Simulation summary

With rev-vdW-DF2 on r²SCAN+rVV10 geometries, we obtain for the reaction Si-O + HCl → Si-Cl + H-O of one molecule with one Si-O bond in amorphous carbon-doped silicon oxide (SiCOH) with a methyl/Si molar ratio of one third (represented by Si30C10O55H30) (scission of a representative 1.62 Å bond, with 4 O around the attacked silicon and 2 Si subtending 132° at the leaving oxygen) (remark: not checked against measurements; the glass is a bond-switching model) a pre-reaction complex (PRC) formation energy from the free gas molecule and the empty glass host of -0.31 eV.

Calculations on the reaction Si-CH3 + H2O → Si-OH + CH4 of one molecule with one Si-CH3 bond in carbon-doped oxide (SiCOH) with two CH3 for every three Si (amorphous Si27C18O45H54 model) (for one 1.83 Å Si–C bond selected for low transition-state energy, attacked Si coordinated by 3 O and 1 C, leaving C by 3 H and 1 Si, at 110°, 111° and 113° to the breaking bond) with r²SCAN+rVV10 (remark: not checked against measurements; the glass is a bond-switching model) yield a pre-reaction complex (PRC) formation energy from the free gas molecule and the empty glass host of -0.44 eV.

Calculations on the reaction Si-C + HF → Si-F + H-C of one molecule with one Si-C bond in SiCO glass without hydrogen (carbon content 9 at.%, represented by Si42C10O64) (one representative site: d(Si–C) = 1.89 Å, attacked Si neighbors 2 O + 2 C, leaving C neighbors 4 Si, ∠Si–C–Si = 84°, 103°, 112° from this bond) with PBE0-D3(BJ) on r²SCAN+rVV10 geometries (remark: not checked against measurements; the glass is a bond-switching model) yield a pre-reaction complex (PRC) formation energy from the free gas molecule and the empty glass host of 0.27 eV.

Calculations on the reaction Ga-O + H2O → Ga-OH + H-O of one molecule with one Ga-O bond in amorphous Ga2O3 (at one 1.89 Å bond picked for a low transition state, with the attacked Ga bonded to 5 O, and the leaving O to 3 Ga at angles of 103° and 118° to the bond) with PBE0-D3(BJ) on r²SCAN+rVV10 geometries (remark: not checked against measurements; a learned potential made the glass; other bonds change too; the search is unsure in glasses with a metal) yield a pre-reaction complex (PRC) formation energy from the free gas molecule and the empty glass host of -0.58 eV.

With rev-vdW-DF2 on r²SCAN+rVV10 geometries, we obtain for the reaction Si-H + H2 → Si-H + H2 of one molecule with one Si-H bond in a-SiN:H ([H] = 20 at.%, cell composition Si44N62H26) (single representative site, d(Si–H) = 1.45 Å, attacked Si coordination: 1 H + 3 N, leaving H coordination: 1 Si) (remark: not checked against measurements; the glass is a bond-switching model) a pre-reaction complex (PRC) formation energy from the free gas molecule and the empty glass host of 0.56 eV.

With PBE0-D3(BJ) on r²SCAN+rVV10 geometries, we obtain for the reaction Si-H + H2O → Si-OH + H2 of one molecule with one Si-H bond in a-Si:H with C_H = 10 at.% (simulation cell: H12Si108) (at one 1.49 Å bond picked as typical, with the attacked Si bonded to H at 1.49, H at 1.49, Si at 2.34 and Si at 2.36 Å, and the leaving H to 1 Si) (remark: not checked against measurements; a learned potential made the glass; some cells of the glass have a lower form) a pre-reaction complex (PRC) formation energy from the free gas molecule and the empty glass host of 0.47 eV.

With r²SCAN+rVV10, we obtain for the reaction Si-O + H2O → Si-OH + H-O of one molecule with one Si-O bond in organosilicate glass (SiCOH) with one methyl group to each Si (modelled as Si22C22O33H66) (at one 1.62 Å bond picked as typical, with the attacked Si bonded to 3 O and 1 C, and the leaving O to 2 Si at an angle of 168° to the bond) (remark: not checked against measurements; the glass is a bond-switching model) a pre-reaction complex (PRC) formation energy from the free gas molecule and the empty glass host of -0.30 eV.

Calculations on the reaction Si-N + H2O → Si-OH + H-N of one molecule with one Si-N bond in amorphous Si46N32C26H28 (SiCN:H, [H] = 21 at.%) (one bond chosen as representative, 1.79 Å long, coordination 4 N at the attacked Si and 3 Si at the leaving N, angles to the bond at that N 115° and 124°) with PBE0-D3(BJ) on r²SCAN+rVV10 geometries (remark: not checked against measurements; the glass is a bond-switching model; other bonds change too; this glass's gap and easiest reactions may be those of defects) yield a pre-reaction complex (PRC) formation energy from the free gas molecule and the empty glass host of 0.30 eV.

With r²SCAN+rVV10, we obtain for the reaction Ti-O + H2O → Ti-OH + H-O of one molecule with one Ti-O bond in TiSi2O6 glass (for cleavage of one 2.18 Å bond chosen for its low transition- and final-state energies, with attack on Ti bound to 6 O and the leaving O bridging 3 Ti at 92° and 98° to the cleaved bond) (remark: not checked against measurements; a learned potential made the glass; other bonds change too; the search is unsure in glasses with a metal) a pre-reaction complex (PRC) formation energy from the free gas molecule and the empty glass host of -1.10 eV.

Calculations on the reaction Al-O + HCl → Al-Cl + H-O of one molecule with one Al-O bond in Al2O3 glass (for one 1.77 Å Al–O bond chosen for its low-energy transition state, attacked Al coordinated by 4 O, leaving O by 3 Al, Al–O–Al angles 91° and 138° to that bond) with r²SCAN+rVV10 (remark: not checked against measurements; a learned potential made the glass; other bonds change too; the search is unsure in glasses with a metal) yield a pre-reaction complex (PRC) formation energy from the free gas molecule and the empty glass host of 0.45 eV.

Calculations on the reaction Si-O + H2O → Si-OH + H-O of one molecule with one Si-O bond in HfSiO4 glass (one reaction site chosen for a low transition state: 1.59 Å bond, attacked Si 4-fold coordinated by O, leaving O linked to 1 Si and 1 Hf at 117° from the bond) with PBE0-D3(BJ) on r²SCAN+rVV10 geometries (remark: not checked against measurements; a learned potential made the glass; other bonds change too; the search is unsure in glasses with a metal) yield a pre-reaction complex (PRC) formation energy from the free gas molecule and the empty glass host of -1.67 eV.

With rev-vdW-DF2 on r²SCAN+rVV10 geometries, we obtain for the reaction Si-N + H2 → Si-H + H-N of one molecule with one Si-N bond in Si-rich hydrogenated amorphous silicon nitride (a-SiN:H, 13 at.% H, Si52N56H16 supercell) (at one 1.79 Å bond picked for a low product, with the attacked Si bonded to 3 N and 1 Si, and the leaving N to 3 Si at angles of 111° and 128° to the bond) (remark: not checked against measurements; the glass is a bond-switching model) a pre-reaction complex (PRC) formation energy from the free gas molecule and the empty glass host of 0.17 eV.

With rev-vdW-DF2 on r²SCAN+rVV10 geometries, we obtain for the reaction Si-C + H2O → Si-OH + H-C of one molecule with one Si-C bond in CH2-bridged OSG (SiCOH) with CH2 at 25% of the bridging sites (modeled as Si32C16O48H32) (one representative site, d(Si–C) = 1.87 Å, attacked Si bound to 2 O + 2 C, leaving C to 2 H + 2 Si, ∠Si–C–X = 108°, 108°, 120°) (remark: not checked against measurements; the glass is a bond-switching model) a pre-reaction complex (PRC) formation energy from the free gas molecule and the empty glass host of -0.35 eV.

With PBE0-D3(BJ) on r²SCAN+rVV10 geometries, we obtain for the reaction Si-N + H2O → Si-OH + H-N of one molecule with one Si-N bond in hydrogenated amorphous silicon carbonitride (SiCN:H) with 39% H (modelled as Si36N22C28H54) (at one 1.77 Å bond picked as typical, with the attacked Si bonded to 1 N and 3 C, and the leaving N to 3 Si at angles of 113° and 119° to the bond) (remark: not checked against measurements; the glass is a bond-switching model) a pre-reaction complex (PRC) formation energy from the free gas molecule and the empty glass host of -0.44 eV.

Calculations on the reaction Si-N + NH3 → Si-NH2 + H-N of one molecule with one Si-N bond in a-SiBCN containing 8 at.% H (Si28B24N54C8H10 cell) (for cleavage of one 1.84 Å bond chosen for its low transition- and final-state energies, with attack on Si bound to 4 N and the leaving N bridging 3 Si at 108° and 129° to the cleaved bond) with rev-vdW-DF2 on r²SCAN+rVV10 geometries (remark: not checked against measurements; the glass is a bond-switching model; this glass's gap and easiest reactions may be those of defects) yield a pre-reaction complex (PRC) formation energy from the free gas molecule and the empty glass host of -1.31 eV.

Calculations on the reaction Si-O + HF → Si-F + H-O of one molecule with one Si-O bond in Si4O5N2 glass (scission of a representative 1.62 Å bond, with 4 O around the attacked silicon and 2 Si subtending 131° at the leaving oxygen) with rev-vdW-DF2 on r²SCAN+rVV10 geometries (remark: not checked against measurements; a learned potential made the glass) yield a pre-reaction complex (PRC) formation energy from the free gas molecule and the empty glass host of -0.45 eV.

Calculations on the reaction P=O + NH3 → P(NH2)-OH of one molecule with one P=O bond in BPSG with an atomic ratio B:P:Si = 3:2:14 (modeled as Si28B6P4O75) (one typical 1.45 Å bond, attacked P center with r_P–O = 1.45/1.56/1.56/1.58 Å, O of P=O coordinated by 1 P) with r²SCAN+rVV10 (remark: not checked against measurements; the glass is a bond-switching model; other bonds change too) yield a pre-reaction complex (PRC) formation energy from the free gas molecule and the empty glass host of 0.00 eV.

Calculations on the reaction Si-O + NH3 → Si-NH2 + H-O of one molecule with one Si-O bond in amorphous Si2N2O (at one 1.64 Å bond picked as typical, with the attacked Si bonded to 1 O and 3 N, and the leaving O to 2 Si at an angle of 114° to the bond) with PBE0-D3(BJ) on r²SCAN+rVV10 geometries (remark: not checked against measurements; a learned potential made the glass; other bonds change too) yield a pre-reaction complex (PRC) formation energy from the free gas molecule and the empty glass host of 0.20 eV.

With PBE0-D3(BJ) on r²SCAN+rVV10 geometries, we obtain for the reaction C=C + H2O → C(OH)-CH of one molecule with one C=C bond in C96H54 model of a-C:H at 36 at% H (at one 1.34 Å bond picked for a low transition state, with the attacked C bonded to 3 C, and the double bond's other C to 1 H and 2 C at angles of 116° and 128° to the bond) (remark: not checked against measurements; the glass is a bond-switching model) a pre-reaction complex (PRC) formation energy from the free gas molecule and the empty glass host of -0.31 eV.

With r²SCAN+rVV10, we obtain for the reaction Si-H + H2O → Si-OH + H2 of one molecule with one Si-H bond in non-crystalline SiC hydrogenated to 42 at.% H (cell formula Si40C44H60) (for one representative 1.48 Å bond, attacked Si with Si–H 1.48 Å and Si–C 1.85, 1.87 and 1.89 Å, leaving H bonded to 1 Si) (remark: not checked against measurements; the glass is a bond-switching model) a pre-reaction complex (PRC) formation energy from the free gas molecule and the empty glass host of -0.35 eV.

Calculations on the reaction Si-O + HF → Si-F + H-O of one molecule with one Si-O bond in low-density a-SiO2 (for cleavage of one 1.61 Å bond selected for a low transition-state energy, where the attacked Si has 4 O neighbors and the departing O has 2 Si neighbors, with an Si–O–Si angle of 125°) with PBE0-D3(BJ) on r²SCAN+rVV10 geometries (remark: not checked against measurements; the glass is a bond-switching model) yield a pre-reaction complex (PRC) formation energy from the free gas molecule and the empty glass host of -0.22 eV.

With rev-vdW-DF2 on r²SCAN+rVV10 geometries, we obtain for the reaction Si-N + H2O → Si-OH + H-N of one molecule with one Si-N bond in Hf2Si2O5N2 glass (at one 1.69 Å bond picked as typical, with the attacked Si bonded to 3 O and 1 N, and the leaving N to 2 Si and 1 Hf at angles of 121° and 139° to the bond) (remark: not checked against measurements; a learned potential made the glass; other bonds change too; the search is unsure in glasses with a metal) a pre-reaction complex (PRC) formation energy from the free gas molecule and the empty glass host of -0.16 eV.

With PBE0-D3(BJ) on r²SCAN+rVV10 geometries, we obtain for the reaction B-O + HF → B-F + H-O of one molecule with one B-O bond in borosilicate glass with four B to 15 Si (modelled as Si30B8O72) (at one 1.37 Å bond picked for a low transition state, with the attacked B bonded to 3 O, and the leaving O to 1 B and 1 Si at an angle of 124° to the bond) (remark: not checked against measurements; the glass is a bond-switching model) a pre-reaction complex (PRC) formation energy from the free gas molecule and the empty glass host of -0.45 eV.

With r²SCAN+rVV10, we obtain for the reaction Si-O + NH3 → Si-NH2 + H-O of one molecule with one Si-O bond in Al2SiO5 glass (at a representative 1.61 Å Si–O bond, attacked Si coordinated by 4 O, leaving O by 1 Si and 1 Al, Si–O–Al angle 150°) (remark: not checked against measurements; a learned potential made the glass; other bonds change too; the search is unsure in glasses with a metal) a pre-reaction complex (PRC) formation energy from the free gas molecule and the empty glass host of 1.39 eV.